PBEsol Born-Oppenheimer dynamics gives thallium ejected from its lattice site in GaSb under an applied strain of +0.3% a displacement threshold of 6.54 eV. PBEsol gives Si: the Si(001) surface with 1 B, 2 P and 2 H added, and 2 Si removed, structure 9cba28 an energy relative to the starting structure of -2.21 eV. DFT-r2SCAN gives V4Ca7O17 in R-3m a V/N of 14.1 Å³/atom. DFT-r2SCAN predicts that Cu2LaBaO6 in P4/mmm has a computed energy gap of 0.00 eV.